DFT results

## GeBi2Te4, free-standing 2D crystal, in-plane ε_xx = ε_yy = -1%
PBE results
total energy per atom referenced to zero strain: 1.665 meV atom⁻¹
average in-plane stress (tensile positive): -1.057 N/m

## ordered Ba0.5Ca0.5NbO3 (P4/mmm), biaxially strained by -3% in the (001) plane, cell otherwise fixed
PET-OMat-S (machine-learned potential) results
total energy per atom referenced to zero strain: 35.28 meV atom⁻¹
average in-plane stress (tensile positive): -14.78 GPa

## ordered Ge0.5Si2.5N4 (Pm), (001) plane strained biaxially by +1.5%
PET-OMat-S (machine-learned potential) results
total energy per atom referenced to zero strain: 6.356 meV atom⁻¹
average in-plane stress (tensile positive): 6.109 GPa

## Pt3TeSSe4, free-standing 2D crystal, uniaxial ε = +1.6% along the shortest lattice translation
GFN1-xTB (tight binding) results
total energy per atom referenced to zero strain: 1.339 meV atom⁻¹
uniaxial stress (tension positive): 0.679 N/m

## LuNbO4 (P2/c), biaxially strained by +1.5% in the (001) plane, cell otherwise fixed
r²SCAN results
total energy per atom referenced to zero strain: 5.182 meV atom⁻¹
average in-plane stress (tensile positive): 5.210 GPa

## ordered Al0.25Ga0.75P (P-43m), (001) plane strained biaxially by +3%
PBEsol results
total energy per atom referenced to zero strain: 14.33 meV atom⁻¹
average in-plane stress (tensile positive): 3.737 GPa

## AgCuS (Cmcm), -1.2% biaxial strain in the (010) plane
LDA results
remark: doubtful: it relaxed to a cell whose proportions differ from the given one's by over 8%
total energy per atom referenced to zero strain: 1.325 meV atom⁻¹
average in-plane stress (tensile positive): -1.120 GPa

## In5AlN6 (P-4m2), (001) plane strained biaxially by +2.25%
GFN1-xTB (tight binding) results
total energy per atom referenced to zero strain: 5.339 meV atom⁻¹
average in-plane stress (tensile positive): 2.297 GPa